{"formula": "Mg₅RhAg₄", "sg": "P4/mmm", "xc": "DFT (r2SCAN)", "volume [Å3/atom]": 17.3}
{"formula": "Sc₆PdZn₅", "sg": "Cmmm", "xc": "DFT (r2SCAN)", "plasma energy [eV]": 3.61, "Fermi-surface rms average of v_F [×10⁵ m/s]": 3.72, "bulk resistivity × electron mean free path [×10⁻¹⁶ Ω m²]": 14.7, "ω_p,min [eV]": 2.97, "maximum plasma energy ħω_p [eV]": 4.21, "resistivity scaling figure of merit ρλ for the best axis [×10⁻¹⁶ Ω m²]": 11.0}